- orthorhombic LaF₃ (lanthanum fluoride) [Pnma, orthorhombic]: DFT-PBE wavenumber of the lowest-lying optical phonon at the Brillouin zone centre (negative if imaginary) 76.08 cm-1
- half-Heusler TiCoAs: DFT-PBEsol wavenumber of the lowest-lying optical phonon at the Brillouin zone centre (negative if imaginary) 258.1 cm-1, ⟨ε∞⟩ 18.97
- cubic ordered Ta₀.₇₅Nb₀.₂₅C [Pm-3m, cubic], (001)-plane biaxial strain: +0.8%: SevenNet-l3i5 (machine-learned potential) wavenumber of the lowest-lying optical phonon at the Brillouin zone centre (negative if imaginary) 90.60 cm-1
- wurtzite CdTe [P63mc]: DFT-PBEsol wavenumber of the lowest-lying optical phonon at the Brillouin zone centre (negative if imaginary) 26.34 cm-1
- trigonal BiGa₂N₃ [P3m1, trigonal]: MACE-MPA-0+D3(BJ) (machine-learned potential) wavenumber of the lowest-lying optical phonon at the Brillouin zone centre (negative if imaginary) 24.10 cm-1
- orthorhombic ordered TaW₀.₅Mo₀.₅P₂ [Pmm2, orthorhombic]: PET-OMAD-S (machine-learned potential) wavenumber of the lowest-lying optical phonon at the Brillouin zone centre (negative if imaginary) 96.98 cm-1
- monoclinic PtCuAl₅ [Cm, monoclinic]: SevenNet-l3i5 (machine-learned potential) wavenumber of the lowest-lying optical phonon at the Brillouin zone centre (negative if imaginary) 67.28 cm-1
- tetragonal CaSe₂ [I4/mmm, tetragonal], +3% [001] uniaxial strain: r2SCAN+rVV10 wavenumber of the lowest-lying optical phonon at the Brillouin zone centre (negative if imaginary) 40.88 cm-1
- orthorhombic HfZr₂NbSi₄ [Pmmm, orthorhombic]: PET-OMAD-S (machine-learned potential) wavenumber of the lowest-lying optical phonon at the Brillouin zone centre (negative if imaginary) -67.66 cm-1
- WS3 [Pm-3m], +1.2% biaxial strain in the (111) plane: rev-vdW-DF2 (remark: doubtful) wavenumber of the lowest-lying optical phonon at the Brillouin zone centre (negative if imaginary) 46.72 cm-1
- trigonal Ce₂SnO₆ [P-3m1, trigonal]: SevenNet-l3i5 (machine-learned potential) wavenumber of the lowest-lying optical phonon at the Brillouin zone centre (negative if imaginary) 78.54 cm-1
- trigonal ZrSe₂ (zirconium diselenide) [P-3m1, trigonal], +2% [1-100] uniaxial strain: MACE-MPA-0+D3(BJ) (machine-learned potential) wavenumber of the lowest-lying optical phonon at the Brillouin zone centre (negative if imaginary) 123.0 cm-1
- TiSi2O6 [C222]: DFT-PBEsol wavenumber of the lowest-lying optical phonon at the Brillouin zone centre (negative if imaginary) -53.52 cm-1
- trigonal YAlN₂ [P3m1, trigonal]: SevenNet-0 (machine-learned potential) wavenumber of the lowest-lying optical phonon at the Brillouin zone centre (negative if imaginary) 152.6 cm-1
- cubic Hf₄CoIr₃Sb₄ [P-43m, cubic]: DFT-PBEsol wavenumber of the lowest-lying optical phonon at the Brillouin zone centre (negative if imaginary) 91.38 cm-1, birefringence (ne − no) 0.000
- 4H-silicon carbide [P6₃mc, hexagonal], (0001)-plane biaxial strain: +2.4%: non-SCC DFTB (tight binding) wavenumber of the lowest-lying optical phonon at the Brillouin zone centre (negative if imaginary) 188.7 cm-1
- tetragonal indium monotelluride, -2.25% [110] uniaxial strain: vdW-DF-C09 wavenumber of the lowest-lying optical phonon at the Brillouin zone centre (negative if imaginary) 17.27 cm-1
- C15 ZrFe₂ [Fd-3m, cubic]: DFT-PBEsol wavenumber of the lowest-lying optical phonon at the Brillouin zone centre (negative if imaginary) 167.3 cm-1
- hexagonal TiMoSi [P-62m, hexagonal]: SevenNet-0 (machine-learned potential) wavenumber of the lowest-lying optical phonon at the Brillouin zone centre (negative if imaginary) 100.2 cm-1
- MoMnO4 [Cmmm]: PET-OMat-S (machine-learned potential) wavenumber of the lowest-lying optical phonon at the Brillouin zone centre (negative if imaginary) -59.95 cm-1
- hexagonal Be₂InN₂Cl [P-6m2, hexagonal], at the lattice parameters of Be₂YN₂Cl: DFT-PBE wavenumber of the lowest-lying optical phonon at the Brillouin zone centre (negative if imaginary) -131.3 cm-1
- tetradymite-type Sb₂SeTe₂, [11-20]–[0001] shear strain: +2.25%: SevenNet-l3i5+D3(BJ) (machine-learned potential) wavenumber of the lowest-lying optical phonon at the Brillouin zone centre (negative if imaginary) 40.71 cm-1
- trigonal Ga₂AlP₂Sb [P3m1, trigonal], at the lattice parameters of Ga₂AlAs₂Sb: DFT-PBE wavenumber of the lowest-lying optical phonon at the Brillouin zone centre (negative if imaginary) 52.01 cm-1
- 4H-zinc sulfide, (0001)-plane biaxial strain: +1.6%: DFT-PBEsol wavenumber of the lowest-lying optical phonon at the Brillouin zone centre (negative if imaginary) 52.57 cm-1, ⟨ε∞⟩ 6.042, zero-frequency electronic refractive index (directional average) 2.458 [measured: unstrained ZnS (phase not stated): electronic permittivity = 5.14 (298 K); unstrained ZnS (sphalerite, F-43m): refractive index = 2.37 (at 589 nm)]